DFT results

Formula, Space group, Case, Method, Remark, Result, observed
rhombohedral FeRu2In, "R-3m, no. 166", -, PBEsol+SOC, -, "density of states within about 0.4 eV of the Fermi level 0.898 states/eV per atom; largest spin moment on one atom 2.859 μB; largest orbital moment on one atom, in size 0.080 μB", -
orthorhombic NbMoN2, "Pmc21, no. 26", -, GGA-PBEsol, -, lowest optical phonon at the zone centre (negative if imaginary) 163.4 cm⁻¹; electron-phonon coupling constant λ 0.520; electrons' mean free path at 300 K 5.570 nm, -
rhombohedral Pd3Cu2AuIn6, "R-3, no. 148", -, GGA-PBEsol, -, volume 19.8 Å³/atom, -
trigonal CaMgAu2In2, "P-3m1, no. 164", -, HSE06, without LO-TO splitting, top optical phonon 204 cm-1, -
NbS2, R-3m, -, r²SCAN+D3(BJ), -, volume 19.8 Å³/atom, -
TiCo2Al2, I4/mmm, at 6 GPa, GGA-PBEsol, -, change in volume -3.555 %, -
triclinic SiGeO4, "P1, no. 1", -, r²SCAN, -, volume 13.0 Å³/atom, -
cubic CrFeCoPb, "F-43m, no. 216", -, MGGAC, "doubtful: the cells may be in different spin or electronic states, so their differences needn't come from the stated change", density of states within about 0.2 eV of the Fermi level 1.087 states/eV per atom; mean Fermi velocity 2.284 10⁵ m/s; spin polarisation near the Fermi level -34.71 %; largest spin moment on one atom 2.602 μB, -
orthorhombic Sr2CdBiSb, "Cmc21, no. 36", -, HSE06, -, lowest optical phonon at the zone centre (negative if imaginary) 43.85 cm⁻¹, -
cubic ScCo4Zn, "F-43m, no. 216", +3% strain applied along the [111] axis, r²SCAN, -, lowest optical phonon at the zone centre (negative if imaginary) 119.8 cm⁻¹, -
tetragonal Sr5Sb2OTe, "P4/mmm, no. 123", keeping the Ba5Sb2OTe lattice, HSE06, -, calculated smallest direct gap 1.618 eV, -
HfZrW2V4Ge4, I4mm, -, vdW-DF2, -, calculated band gap 0.00 eV, -
hexagonal cobalt monoboride, "P63/mmc, no. 194", -, GGA-PBEsol, -, resistivity from phonons at 300 K (in the basal plane) 8.152 μΩ cm; resistivity from phonons at 300 K (along c) 4.682 μΩ cm; electron-phonon coupling constant λ 0.119; electrons' mean free path at 300 K 22.78 nm, CoB (Pnma): resistivity = 76 μΩ cm (298 K)
tetragonal La4Y4BiSb3, "I4mm, no. 107", -, PET-MAD-S 1.6 (machine-learned potential), -, energy of formation -0.97 eV/atom, -
tetragonal K2SrSnTe4, "I-42m, no. 121", +1.5% strain applied along the [100] axis, r²SCAN, -, "energy relative to the unstrained cell 0.714 meV/atom; uniaxial stress, positive in tension 0.401 GPa", -
cubic Ti7GaN2, "Fm-3m, no. 225", -, HSE06, -, density of states within about 0.2 eV of the Fermi level 0.863 states/eV per atom, -
trigonal Hf3S2Se3Te, "P3m1, no. 156", "-2.4% biaxial strain in (0001), no Poisson relaxation", r²SCAN, -, density of states within about 0.2 eV of the Fermi level 0.165 states/eV per atom, -
beta-strontium cyanamide, "R-3m, no. 166", pressure: 8 GPa, GGA-PBEsol, -, hole mass (harmonic mean over directions) 0.769 m_e, -
ScTaO4, I-4m2, -0.75% uniaxial strain along [001], r²SCAN, -, volume 13.2 Å³/atom, -
rhombohedral Cd3ZnSeTe3, "R3m, no. 160", "-2.25% biaxial strain in (10-10), no Poisson relaxation", r²SCAN, without LO-TO splitting, top optical phonon 224 cm-1, -
rhombohedral Ca2SbI, "R-3m, no. 166", -, GGA-PBEsol, -, mean electron mass 0.37 m_e, -
monoclinic Sc4TiO8, "C2/m, no. 12", -, r²SCAN, -, hole mass (harmonic mean over directions) 1.743 m_e, -
orthorhombic BaSrAg4Ge2Si2, "Amm2, no. 38", -, r²SCAN, -, longest distance from Ba to its first shell of neighbours 3.522 Å, -
tetragonal Ca3GaN3, "P4/mmm, no. 123", -, rSCAN, -, density of states within about 0.2 eV of the Fermi level 0.200 states/eV per atom, -
chalcopyrite AgGaS2, I-42d, +1.2% uniaxial strain along [110], HSE06, -, mean transverse strain -0.418 %, -
tetragonal PdB, "I4/mmm, no. 139", -, GGA-PBEsol, -, "density of states within about 0.2 eV of the Fermi level 0.236 states/eV per atom; mean Fermi velocity 4.984 10⁵ m/s; Drude plasma energy (mean over directions) 3.881 eV; Drude plasma energy (in the basal plane) 4.344 eV; Drude plasma energy (along c) 2.728 eV; resistivity times mean free path, ρλ (mean over directions) 22.80 10⁻¹⁶ Ω m²", -
tetragonal FePt2Cd, "P4/mmm, no. 123", -, HSE06, -, lowest optical phonon at the zone centre (negative if imaginary) 73.47 cm⁻¹, -
orthorhombic aluminum niobate, "Pnc2, no. 30", -, SevenNet-l3i5 (machine-learned potential), -, shear modulus (Hill average) 69.67 GPa; Young's modulus (Hill average) 185.6 GPa; Poisson's ratio (Hill average) 0.332; longitudinal speed of sound in a polycrystal 7.566 km/s; transverse speed of sound in a polycrystal 3.792 km/s; elastic Debye temperature 578.2 K, -
orthorhombic Ag3H2F, "Immm, no. 71", pressure: 1.5 GPa, HSEsol+SOC, -, volume 11.5 Å³/atom, -
orthorhombic CoAg5, "Cmmm, no. 65", -, LDA, not the ground state, net moment 0.24 μB/atom, -
tetragonal Mg2SnSiN4, "I-42m, no. 121", -, r²SCAN+D3(BJ), -, calculated smallest direct gap 2.428 eV, -
rhombohedral Cd4BeS4Se, "R3m, no. 160", -, HSE06, -, calculated smallest direct gap 1.882 eV, -